With HSE06 hybrid DFT, we obtain for the (100) facet of Mn₂CrGeN in I4/mcm (7.8 Å thick film) (remark: doubtful) a work function φ of 3.28 eV.
With HSE06 hybrid DFT, we obtain for the (0001) facet of Rh₃In₄ in R3̄m (7.2 Å thick film) a work function φ of 4.06 eV.
With r2SCAN meta-GGA, we obtain for a (110)-oriented slab of SrZrPt₂ (roughly 10 angstroms thick, using the ordered phase's crystallographic axes, outermost strontium atoms replaced by lanthanum) a work function φ of 3.12 eV.
With DFT (PBEsol), we obtain for the (112̄0) facet of LaAuSi in P6̄m2 (6.5 Å thick film) a work function φ of 3.81 eV.
Calculations on the (010) facet of Ir₃B₂ in Fdd2 (9.0 Å thick film) with DFT (PBEsol) yield a work function φ of 5.28 eV.
With WC, we obtain for a (100) film of Ti2ZnAl3 (about 8 Å thick (on the ordered crystal's own axes), with Ga for the outermost Al) a work function φ of 3.79 eV.
With mBEEF, we obtain for the (110) facet of RuIr₅ in P4/mmm (3.8 Å thick film) a work function φ of 5.81 eV.
With r2SCAN meta-GGA, we obtain for the (101) facet of Fe₅Co₄Pd in P4/m (10.4 Å thick film) a work function φ of 4.13 eV.
Calculations on a (110)-oriented slab of K₂CuO₂ (roughly 11 angstroms thick, using the ordered phase's crystallographic axes, outermost copper atoms replaced by nickel) with DFT (PBEsol) yield a work function φ of 3.93 eV.
With DFT-LDA, we obtain for the (001) surface of Sc3Se2S2 in C2/m (6.4 Å film) a work function φ of 4.56 eV.
Calculations on a (001)-oriented slab of NiCuTe (roughly 12 angstroms thick, using the ordered phase's crystallographic axes, outermost copper atoms replaced by silver) with rVV10 yield a work function φ of 4.38 eV.
With DFT-LDA, we obtain for the (100) facet of Y₂HfRh₂ in P4/mbm (13.9 Å thick film) a work function φ of 3.48 eV.